DFT results

orthorhombic Sr2SBr2 (Ibam, orthorhombic) by MACE-MPA-0 (machine-learned potential) => lowest optical phonon at the zone centre (negative if imaginary) -29.13 cm⁻¹
hexagonal TaMoS4 (tantalum molybdenum sulfide) (P-6m2, hexagonal) by PBE+D3(BJ) => lowest optical phonon at the zone centre (negative if imaginary) 27.25 cm⁻¹